According to DD-r²SCAN, B on C's site next to vanadium (V, which isn't a vacancy) on Si's site in 4H-SiC [P63mc] (in its lowest form at each charge) (remark: not checked against measurements) has a defect relaxation volume in charge state -1 at EF = E_VBM of 8.5 Å3, a charge-state -1 relaxation volume, Fermi level pinned to the conduction band edge of 8.0 Å3, a linear strain dependence of the formation energy under in-plane biaxial tension on (001), defect charge -1, Fermi level pinned at the valence band edge of -274 meV/%, a minimum ∂E_form/∂ε over orientations, uniaxial tension along [100] with lateral relaxation, charge state -1, Fermi level at Ev of -114 meV/% and a formation energy change per unit tensile strain under [100] uniaxial stress, highest value over orientations, q = -1, EF at the valence band maximum of -99 meV/%.
At the DFT-PBEsol level, Cd_Zr in rock salt zirconium(III) nitride [Fm3̄m, no. 225] (remark: not checked against measurements) shows a relaxation volume of 2.5 Å3, a slope of the defect formation energy versus biaxial strain in the (001) plane (tensile positive) of -68 meV/% and a strain derivative of the defect formation energy under uniaxial tension along [100] of -28 meV/%.
At the hybrid DFT (HSE06) level, the (V_Y–Mg_Y) defect complex in cubic yttrium sesquioxide [Ia3̄, no. 206] (at the global minimum of its migration energy profile) (remark: the pair may not be bound; a rival form or path lies close; not checked against measurements) shows a defect relaxation volume in charge state -4 at EF = E_VBM of 11.0 Å3 and a charge-state -4 relaxation volume, Fermi level pinned to the conduction band edge of -7.5 Å3.
At the r²SCAN (VASP) level, Sb substituting for Al at an intrinsic stacking fault (ISF) on (111) in aluminium nitride [F4̄3m, no. 216] (charge state 0) shows a relaxation volume Ω_rel in the bulk-like region distant from the fault of 10.3 Å3.
At the DFT (r2SCAN) level, N on O's site next to N on O's site in HfSiO4 [I41/amd] (in its lowest form at each charge) (remark: the pair may not be bound; not checked against measurements) shows a defect relaxation volume in charge state -2 at EF = E_VBM of 7.1 Å3, a charge-state -2 relaxation volume, Fermi level pinned to the conduction band edge of -0.8 Å3, a linear strain dependence of the formation energy under in-plane biaxial tension on (001), defect charge -2, Fermi level pinned at the valence band edge of -98 meV/% and a strain sensitivity of the charged-state formation energy at the VBM, q = -2, uniaxial tensile stress along [100], signed per unit tensile strain of -47 meV/%.
According to hybrid DFT (HSE06), Heᵢ in rhombohedral lanthanum aluminium oxide (at the global minimum of its migration energy profile) (remark: rough, as the host's stress is far from linear; depends on the cell's size; not checked against measurements) has a relaxation volume ΔV_rel of the 0 charge state of 5.9 Å3.
According to HSEsol, the (Oᵢ–Hf_La) defect complex in hexagonal lanthanum sesquioxide (global-minimum configuration found for each charge state) (remark: not checked against measurements) has a defect relaxation volume in charge state +1 at EF = E_VBM of 3.3 Å3, a charge-state +1 relaxation volume, Fermi level pinned to the conduction band edge of 3.4 Å3, a linear strain dependence of the formation energy under in-plane biaxial tension on (001), defect charge +1, Fermi level pinned at the valence band edge of 53 meV/%, a minimum ∂E_form/∂ε over orientations, uniaxial tension along [100] with lateral relaxation, charge state +1, Fermi level at Ev of -31 meV/% and a formation energy change per unit tensile strain under [100] uniaxial stress, highest value over orientations, q = +1, EF at the valence band maximum of 68 meV/%.
At the DFT (r2SCAN) level, the (Sb_Ge–P_Ge) defect complex in germanium (global-minimum configuration found for each charge state) (remark: the pair may not be bound) shows a defect relaxation volume in charge state +2 at EF = E_VBM of 11.8 Å3, a charge-state +2 relaxation volume, Fermi level pinned to the conduction band edge of 26.7 Å3, a linear strain dependence of the formation energy under in-plane biaxial tension on (001), defect charge +2, Fermi level pinned at the valence band edge of -69 meV/% and a strain sensitivity of the charged-state formation energy at the VBM, q = +2, uniaxial tensile stress along [110], signed per unit tensile strain of -34 meV/%.